First-principles data

Cd₂Ga₈P₈SSe (No. 6) by GAM (remark: doubtful: it includes the strain energy of another functional's geometry) => formation enthalpy -0.35 eV/atom
AgPdZn₂ (No. 123), gold replacing palladium, substituted fraction x = 1/8 by DFT (PBEsol) => ΔE_sub 0.73 eV
CuRh₃Zn₂ (No. 65), (010) surface, 6.3 Å thick film by HISS (remark: doubtful: it includes the strain energy of another functional's geometry) => specific surface energy 1.76 J/m2
B₂Ca₃PdPt₆ (No. 12) by rVV10 => DOS within ~0.4 eV of EF 0.272 states/eV per atom
B₄TaV (No. 191), (112̄0) surface, 4.6 Å thick film by DFT (PBEsol) => DOS within ~0.2 eV of EF 0.432 states/eV per atom
GaSb (No. 136), (001) surface, 4.3 Å thick film by hybrid DFT (HSE06) => ionization energy 5.61 eV [experimental value: GaSb (F-43m): ionisation energy = 4.8 eV (photoemission threshold)]
rhombohedral Bi (No. 166) by DFT (LDA) (remark: doubtful) => DOS within ~0.4 eV of EF 0.191 states/eV per atom
AgCu₈ (No. 139), magnesium replacing silver, substituted fraction x = 1/5 by DFT (PBEsol) => ΔE_sub -0.70 eV
SiZr₂ (No. 140), lanthanum replacing zirconium, substituted fraction x = 1/16 by DFT (PBEsol) => ΔE_sub 1.65 eV
AgMg₂Y₃ (No. 123) by PET-MAD-S 1.6 (machine-learned potential) => volume per atom 26.3 Å3/atom
CLa₆Sb₂ (No. 225) by DFT (r2SCAN) => volume per atom 29.3 Å3/atom
AsRhSr (No. 198), (001) surface, 9.7 Å thick film by optB88-vdW (remark: doubtful: it includes the strain energy of another functional's geometry) => specific surface energy 1.08 J/m2
O₂Sc (No. 12), phosphorus replacing oxygen (next to 4 Sc), substituted fraction x = 1/16 by hybrid DFT (HSE06) => calculated largest energy gap near the Fermi level 1.942 eV, calculated HOMO-LUMO gap 1.942 eV, total magnetization of the cell 1 μB, highest spin moment of any atom 0.165 μB
AgCo₂F₈Ga (No. 65) by DFT (PBEsol) (remark: not the ground state) => highest spin moment of any atom 2.591 μB
Ba₂S₃Y (No. 12), (010) surface, 18.9 Å thick film by SevenNet-l3i5 (machine-learned potential) => specific surface energy 0.62 J/m2
LiNbO3-type O₃TiZn (No. 161), calcium replacing titanium, substituted fraction x = 1/8 by DFT (PBEsol) => calculated largest energy gap near the Fermi level 2.757 eV, calculated HOMO-LUMO gap 0.000 eV [experimental value: undoped O3TiZn (R-3): band gap = 3.1 eV]
SrTeO4 (I41/a), neutral H interstitial, 24-atom cell by DFT (PBEsol) (remark: doubtful: it relaxed to a cell whose proportions differ from the given one's by over 8%) => total magnetization of the cell 0.928 μB, highest spin moment of any atom 0.161 μB
F₆MoV (No. 148), (101̄0) surface, 4.5 Å thick film by DFT (PBEsol) => ionization energy 5.49 eV
InTe (No. 225), gold replacing indium, substituted fraction x = 1/16 by hybrid DFT (HSE06) => ΔE_sub 0.47 eV
Magnéli phase O₁₅Ti₈, fluorine replacing oxygen (site 14 of 15), substituted fraction x = 1/30 by AM05+SOC => DOS within ~0.4 eV of EF 0.545 states/eV per atom, total magnetization of the cell 2.309 μB, highest spin moment of any atom 0.382 μB, largest magnitude of the atomic orbital moment μL 0.007 μB
WRhPt (Imm2), (100) surface, 4.1 Å film by r²SCAN+SOC => work function 4.62 eV
Cu3SbSe4 (I-42m), Rh substituting for Sb, 1 in 4 by r²SCAN+SOC (remark: doubtful: it includes the strain energy of another functional's geometry) => ΔE_sub 0.16 eV
TiTa4Mn5 (P4/mmm), (110) surface, 8.5 Å film by PET-OMat-S (machine-learned potential) => specific surface energy 2.64 J/m2
Ge₂HfNi₂ (No. 129) by DFT (r2SCAN) => formation enthalpy -0.48 eV/atom